DFT results

- rhombohedral ordered In0.5Ga0.5As0.25P0.75 (R3m): DFT (PBEsol) lowest optical phonon at the zone centre (negative if imaginary) 40.30 cm⁻¹
- monoclinic TaLaBa2O6 (C2/m): DFT-LDA (remark: doubtful: it includes the strain energy of another functional's geometry) energy of formation -3.4 eV/atom
- rhombohedral Pb3Mg2 (R-3m): PET-OMat-S (machine-learned potential) shear modulus (Hill average) 7.60 GPa, Young's modulus (Hill average) 21.37 GPa, elastic constant C11 55.60 GPa, elastic constant C12 42.12 GPa, elastic constant C13 22.09 GPa, elastic constant C33 57.66 GPa
- orthorhombic ordered CuSn0.5Si0.5O3 (Pmm2), under +0.75% shear between [100] and [010]: SCAN (remark: not the ground state) largest spin moment on one atom 0.706 μB
- rhombohedral La2CdSiO6 (R-3): r2SCAN meta-GGA (remark: without LO-TO splitting) top optical phonon 733 cm-1
- antiperovskite InTi3C (Pm-3m): DFT (PBEsol) lattice constant a 4.200 Å, density 6.062 g/cm³, mean distance to the nearest neighbour 2.274 Å, mean distance from C to its 6 nearest neighbours 2.100 Å; vs expt.: a = 4.199 Å (perovskite)
- monoclinic CuYTeS (Cm): PET-MAD-S 1.6 (machine-learned potential) volume 24 Å³/atom
- tetragonal PbCdSe2 (P4/mmm): r2SCAN meta-GGA density of states within about 0.4 eV of the Fermi level 0.145 states/eV per atom, highest zone-centre vibration of the computed cell 119.4 cm⁻¹, energy of mixing from PbSe and CdSe in the Fm-3m structure 63.39 meV/atom
- trigonal SnYRbBr6 (P312): DFT (PBEsol) mean electronic relative permittivity 3.459, long-wavelength refractive index (mean over directions) 1.860, birefringence (extraordinary less ordinary index) -0.212
- monoclinic Pb3In4GeTe4 (Cm): rVV10 volume 38 Å³/atom
- tetragonal ordered Sc4ZrZn0.5Hg0.5 (I4/mmm): DFT (PBEsol) (remark: without LO-TO splitting) top optical phonon 224 cm-1
- monoclinic Bi2Te2O7 (C2/m), +1% [100] uniaxial strain: TASK computed smallest direct gap 4.218 eV
- TaNbWCu (P4mm): SevenNet-0 (machine-learned potential) volume 16 Å³/atom
- cubic InNaCs2F6 (Fm-3m): SevenNet-l3i5 (machine-learned potential) lowest optical phonon at the zone centre (negative if imaginary) 66.88 cm⁻¹
- rhombohedral AuSr2As (R-3m): r2SCAN meta-GGA mean electron mass 0.24 m_e
- B4 magnesium selenide: r2SCAN meta-GGA lattice constant a 4.216 Å, lattice constant c 6.806 Å, density 3.274 g/cm³, mean distance to the nearest neighbour 2.570 Å, mean distance from Se to its 4 nearest neighbours 2.572 Å; vs expt.: a = 4.145, c = 6.723 Å (hexagonal); MgSe (cubic): density = 4.2 g/cm³